Formula & Space group & Method & Remark & Excess enthalpy over a mechanical mixture of P4mm Ba2TiPbO6 and P4mm Sr2TiPbO6 [meV per atom] \\
\hline
BaSrTiPbO6 & Pmm2, #25 & SevenNet-0 (machine-learned potential) & doubtful: the cell and its end members may not have kept one structure & 4.055 \\